DFT results

compound  space group  case  theory  result
huangite (CaAl<sub>6</sub>(SO<sub>4</sub>)<sub>4</sub>(OH)<sub>12</sub>)  -  -  r2SCAN+rVV10  H–O nearest-neighbor distance 0.97 Å; S–O nearest-neighbor distance 1.46 Å; Al–O nearest-neighbor distance 1.85 Å; Ca–O nearest-neighbor distance 2.58 Å
TaFeCoGa (111) surface  F-43m  terminated by Fe over Ta  r²SCAN  work function 4.2 eV
Cd<sub>3</sub>TeS<sub>2</sub> (010) surface  Fdd2  terminated by S over Cd<sub>2</sub>Te  r2SCAN+rVV10  surface energy σ 0.4 J/m^2
BaHgSn  P63/mmc  (10-11) surface, ending in Ba over Hg  r²SCAN  work function 2.5 eV